Simulation summary

PET-OMAD-S (machine-learned potential) predicts that Mg2SnSiAs4 (space group I-4) ((110)-plane biaxial strain: -2%) has a strain-induced change in total energy of 5.563 meV atom⁻¹ and a mean in-plane normal stress in the tension-positive convention of -1.762 GPa.